Computed values

[r2SCAN + spin-orbit coupling] Sn(AsO4)F [Pnma]: valence-band spin splitting = 0.00 meV, valence-band spin-splitting strength α_v = 0.00 eV Å, conduction band spin-splitting energy = 0.00 meV, SOC-induced spin-splitting parameter α (conduction band) = 0.00 eV Å
[r2SCAN + spin-orbit coupling] Bi3GaSb2O11 [Pc]: valence-band spin splitting = 0.00 meV, conduction band spin-splitting energy = 47 meV, SOC-induced spin-splitting parameter α (conduction band) = 0.27 eV Å
[r2SCAN + spin-orbit coupling] K2Pb(SeO4)2 [R-3m]: valence-band spin splitting = 0.00 meV, valence-band spin-splitting strength α_v = 0.00 eV Å, conduction band spin-splitting energy = 0.00 meV, SOC-induced spin-splitting parameter α (conduction band) = 0.00 eV Å
[r2SCAN + spin-orbit coupling] ordered In0.25Ga0.75N [P3m1]: valence-band spin splitting = 0.00 meV, conduction band spin-splitting energy = 0.00 meV
[r2SCAN + spin-orbit coupling] CdZn2(PO4)2 [P-1]: valence-band spin splitting = 0.00 meV, valence-band spin-splitting strength α_v = 0.00 eV Å, conduction band spin-splitting energy = 0.00 meV, SOC-induced spin-splitting parameter α (conduction band) = 0.00 eV Å
[r2SCAN + spin-orbit coupling] NiHf2S4 [Cm]: valence-band spin splitting = 0.00 meV, valence-band spin-splitting strength α_v = 0.05 eV Å, conduction band spin-splitting energy = 12 meV, SOC-induced spin-splitting parameter α (conduction band) = 0.09 eV Å
[r2SCAN + spin-orbit coupling] NaClF4 [I-4m2]: valence-band spin splitting = 0.00 meV, conduction band spin-splitting energy = 0.00 meV
[r2SCAN + spin-orbit coupling] CsLaNb2O7 [P4/mmm]: valence-band spin splitting = 0.00 meV, valence-band spin-splitting strength α_v = 0.00 eV Å, conduction band spin-splitting energy = 0.00 meV, SOC-induced spin-splitting parameter α (conduction band) = 0.00 eV Å
[r2SCAN + spin-orbit coupling] PtSe2Cl2 [C2/m]: valence-band spin splitting = 0.00 meV, valence-band spin-splitting strength α_v = 0.00 eV Å, conduction band spin-splitting energy = 0.00 meV, SOC-induced spin-splitting parameter α (conduction band) = 0.00 eV Å
[r2SCAN + spin-orbit coupling] CsYGeCl6 [P312]: valence-band spin splitting = 12 meV, conduction band spin-splitting energy = 97 meV
[r2SCAN + spin-orbit coupling] HfSnSe3 [P21/m]: valence-band spin splitting = 0.00 meV, valence-band spin-splitting strength α_v = 0.00 eV Å, conduction band spin-splitting energy = 0.00 meV, SOC-induced spin-splitting parameter α (conduction band) = 0.00 eV Å
[r2SCAN + spin-orbit coupling] La5Ge3N9 [Aea2]: valence-band spin splitting = 0.00 meV, conduction band spin-splitting energy = 0.00 meV
[r2SCAN + spin-orbit coupling] Na2PtTeO6 [P-31c]: valence-band spin splitting = 0.00 meV, valence-band spin-splitting strength α_v = 0.00 eV Å, conduction band spin-splitting energy = 0.00 meV, SOC-induced spin-splitting parameter α (conduction band) = 0.00 eV Å
[r2SCAN + spin-orbit coupling] scheelite-type SrCrO4: valence-band spin splitting = 0.00 meV, valence-band spin-splitting strength α_v = 0.00 eV Å, conduction band spin-splitting energy = 0.00 meV, SOC-induced spin-splitting parameter α (conduction band) = 0.00 eV Å
[r2SCAN + spin-orbit coupling] IrAt3 [C2/m]: valence-band spin splitting = 0.00 meV, valence-band spin-splitting strength α_v = 0.00 eV Å, conduction band spin-splitting energy = 0.00 meV, SOC-induced spin-splitting parameter α (conduction band) = 0.00 eV Å
[r2SCAN + spin-orbit coupling] In(SeO3)F [P-1]: valence-band spin splitting = 0.00 meV, valence-band spin-splitting strength α_v = 0.00 eV Å, conduction band spin-splitting energy = 0.00 meV, SOC-induced spin-splitting parameter α (conduction band) = 0.00 eV Å
[r2SCAN + spin-orbit coupling] CaBi2O5 [P21/c]: valence-band spin splitting = 0.00 meV, valence-band spin-splitting strength α_v = 0.00 eV Å, conduction band spin-splitting energy = 0.00 meV, SOC-induced spin-splitting parameter α (conduction band) = 0.00 eV Å
[r2SCAN + spin-orbit coupling] AgCuHfSe3 [Cmcm]: valence-band spin splitting = 0.00 meV, valence-band spin-splitting strength α_v = 0.00 eV Å, conduction band spin-splitting energy = 0.00 meV, SOC-induced spin-splitting parameter α (conduction band) = 0.00 eV Å
[r2SCAN + spin-orbit coupling] AgV2AsO8 [P-3m1]: valence-band spin splitting = 0.00 meV, valence-band spin-splitting strength α_v = 0.00 eV Å, conduction band spin-splitting energy = 0.00 meV, SOC-induced spin-splitting parameter α (conduction band) = 0.00 eV Å
[r2SCAN + spin-orbit coupling] ZnGa2TeS3 [P1]: valence-band spin splitting = 3 meV, valence-band spin-splitting strength α_v = 0.13 eV Å, conduction band spin-splitting energy = 3 meV, SOC-induced spin-splitting parameter α (conduction band) = 0.27 eV Å
[r2SCAN + spin-orbit coupling] CeSiO4 [I41/amd]: valence-band spin splitting = 0.00 meV, valence-band spin-splitting strength α_v = 0.00 eV Å, conduction band spin-splitting energy = 0.00 meV, SOC-induced spin-splitting parameter α (conduction band) = 0.00 eV Å
[r2SCAN + spin-orbit coupling] CsSb2 [C2/m]: valence-band spin splitting = 0.00 meV, valence-band spin-splitting strength α_v = 0.00 eV Å, conduction band spin-splitting energy = 0.00 meV, SOC-induced spin-splitting parameter α (conduction band) = 0.00 eV Å
[r2SCAN + spin-orbit coupling] Li2SrCaBr6 [R3]: valence-band spin splitting = 0.00 meV, conduction band spin-splitting energy = 0.00 meV
[r2SCAN + spin-orbit coupling] RnF4 [P21/c]: valence-band spin splitting = 0.00 meV, valence-band spin-splitting strength α_v = 0.00 eV Å, conduction band spin-splitting energy = 0.00 meV, SOC-induced spin-splitting parameter α (conduction band) = 0.00 eV Å
[r2SCAN + spin-orbit coupling] Cs2RbIrCl6 [Fm-3m]: valence-band spin splitting = 0.00 meV, valence-band spin-splitting strength α_v = 0.00 eV Å, conduction band spin-splitting energy = 0.00 meV, SOC-induced spin-splitting parameter α (conduction band) = 0.00 eV Å
[r2SCAN + spin-orbit coupling] FrKAt2 [R-3m]: valence-band spin splitting = 0.00 meV, valence-band spin-splitting strength α_v = 0.00 eV Å, conduction band spin-splitting energy = 0.00 meV, SOC-induced spin-splitting parameter α (conduction band) = 0.00 eV Å
[r2SCAN + spin-orbit coupling] Cu2HgO4 [I41/amd]: valence-band spin splitting = 0.00 meV, valence-band spin-splitting strength α_v = 0.00 eV Å, conduction band spin-splitting energy = 0.00 meV, SOC-induced spin-splitting parameter α (conduction band) = 0.00 eV Å
[r2SCAN + spin-orbit coupling] AgTe3I [Pmna]: valence-band spin splitting = 0.00 meV, valence-band spin-splitting strength α_v = 0.00 eV Å, conduction band spin-splitting energy = 0.00 meV, SOC-induced spin-splitting parameter α (conduction band) = 0.00 eV Å
[r2SCAN + spin-orbit coupling] tetragonal KSbF6 [P42/mcm]: valence-band spin splitting = 0.00 meV, valence-band spin-splitting strength α_v = 0.00 eV Å, conduction band spin-splitting energy = 0.00 meV, SOC-induced spin-splitting parameter α (conduction band) = 0.00 eV Å
[r2SCAN + spin-orbit coupling] GeN2I2 [C2/m]: valence-band spin splitting = 0.00 meV, valence-band spin-splitting strength α_v = 0.00 eV Å, conduction band spin-splitting energy = 0.00 meV, SOC-induced spin-splitting parameter α (conduction band) = 0.00 eV Å
[r2SCAN + spin-orbit coupling] K3ScNb2O8 [P-3m1]: valence-band spin splitting = 0.00 meV, valence-band spin-splitting strength α_v = 0.00 eV Å, conduction band spin-splitting energy = 0.00 meV, SOC-induced spin-splitting parameter α (conduction band) = 0.00 eV Å
[r2SCAN + spin-orbit coupling] K3SnGe2Br9 [P-3m1]: valence-band spin splitting = 0.00 meV, valence-band spin-splitting strength α_v = 0.00 eV Å, CB split-off energy = 0.32 eV, conduction band spin-splitting energy = 0.00 meV, SOC-induced spin-splitting parameter α (conduction band) = 0.00 eV Å